first transition state (TS1) for breaking the Si-N bond of the Si3N4 model cluster Si(NH2)3-NHSiH3 with NH2O⁻(aq), 3 further explicit waters, etchant at 1 mol/L, associative path; at this point: Si-O forms by ωB97M-V/SMD//B3LYP-D4 → Si-N Wiberg bond order (bond to the leaving group) 0.72, intrinsic atomic orbital charge on the central Si 1.72 e, intrinsic atomic orbital charge on the leaving N -1.19 e, Si-O Wiberg bond order (forming bond) 0.12
AlH2(acac) on Al/Rh-terminated RhAl(110), acac: acetylacetonate by optB88-vdW//rev-vdW-DF2 (remark: the same calculation in rev-vdW-DF2 missed its lab check on binding energies) → harmonic free energy of adsorption at 10 Pa (200 °C) -1.70 eV, harmonic free energy of adsorption at 10 Pa (300 °C) -1.42 eV, harmonic free energy of adsorption at 10 Pa (400 °C) -1.15 eV
Y-doped wurtzite Al0.67Sc0.33N with Y on 16.7% of cation sites, fully relaxed Al24Sc16Y8N48 supercell, one special quasi-random structure by r2SCAN+rVV10 → mean Bader charge of Al 2.48 e, mean Bader charge of Sc 1.88 e, mean Bader charge of Y 1.96 e, mean Bader charge of N -2.20 e
β-Si3N4(0001) slab terminated by 6.0 NH2 and 6.0 NH per square nanometer of surface, surface N atom (bonded to 3 H and Si; donating an H bond to N, donating 2 H bonds to O; level with the adsorbate-free surface's top heavy atom) beside reacted acetylacetone (enol) (split into C5H7O2 (with no bond to the surface) and H (on N)), adsorption density 0.67 nm⁻² by r2SCAN on r2SCAN+rVV10 geometries (remark: other products may be lower) → Bader charge of N (ground state) -1.60 e, Bader charge of N (with the core hole, counting its charge) -1.46 e
reaction 3 [Al(N(CH3)2)3]2(g) + 4 Ti(CH3)Cl3(g) → TiAl2(s) + 4 Al(N(CH3)2)2(CH3)(g) + 3 TiCl4(g) + 10 CH3NCH2(g) + 5 H2(g) by ωB97M(2) with measured sublimation enthalpies and rev-vdW-DF2's formation energy of the solid (remark: the same calculation in ωB97M-V missed its lab check) → reaction enthalpy at 298 K 18.21 eV
Hf(OMe)4 adsorbed on amorphous SiO2 with 2.1 OSiMe3 and 2.1 OH per nm², molecular adsorption, coverage 0.69 nm⁻² by ωB97M-V//r2SCAN+rVV10 (remark: not checked against measurements; one small patch, and a learned potential made the glass; counts from the monomer, though the vapour can be largely dimers; the surface is metastable, as it has a lower form; at best metastable, as a reacted form is lower in r2SCAN+rVV10) → adsorption energy (negative if bound) -1.30 eV
initially bare Mo(110), after adsorbing 28.6 F per nm², removal of one surface atom as MoF6(g), 0.84 nm² cell by rev-vdW-DF2//r2SCAN+rVV10 (remark: not checked against measurements; a rebuilt layer, which a real surface needn't reach; an upper bound) → removal energy (at the easiest site found, with any ligands taken from the surface) 2.04 eV
In2O3 in the amorphous phase, In atom (neighbours O at 2.14, 2.14, 2.15, 2.20, 2.24 and 2.41 Å; nearest metal In at 3.34 Å), no defects, quench #4 by DFT (r2SCAN) (remark: not checked against measurements; a learned potential made the glass) → initial-state In 1s binding-energy shift (relative to its element's mean in the defect-free film) -0.12 eV
freestanding (110)-oriented rutile SnO2 (P42/mnm) film 3 cation layers thick, adsorbate-free by r2SCAN+rVV10 (remark: not checked against measurements) → spacing between cation layers 1 and 2 (counted from the surface, mean of both faces) 3.396 Å
single Na adatom on free-standing graphene containing a reconstructed V2(555-777) divacancy by HSE06+rVV10 on r2SCAN+rVV10 geometries (remark: not checked against measurements) → barrier to pass through the sheet from where it lands 9.05 eV
amorphous ternary oxide containing indium and gallium in a mole ratio of 1 to 2, O atom (neighbours Ga at 1.84 Å (which has 3 O), Ga at 1.89 Å (5 O), Ga at 1.90 Å (4 O); 2.74 Å from the defect) at an O vacancy (charge +1; the missing O was bonded to 2 In and 2 Ga; nearest metals Ga at 1.8 Å, In at 2.1 Å, In at 2.2 Å, Ga at 2.5 Å and Ga at 3.8 Å) by LAK on r2SCAN geometries (remark: a learned potential made the glass; this form is never the stable one in HSE06) → net s spin on the atom (in its PAW sphere) 0.007 electrons, net p spin on the atom (in its PAW sphere) 0.057 electrons
AlH(N(CH3)3)(a) → AlH(a) + N(CH3)3(a) on mixed Al/Sc-terminated Al3Sc (111) by harmonic transition-state theory on optB88-vdW//rev-vdW-DF2 (remark: the same calculation in rev-vdW-DF2 missed its lab check on barriers) → log10 of the forward rate constant in s⁻¹ (200 °C) 8.2, log10 of the forward rate constant in s⁻¹ (300 °C) 9.2, log10 of the forward rate constant in s⁻¹ (400 °C) 9.8, log10 of the backward rate constant in s⁻¹ (300 °C, per site at unit coverages) 8.4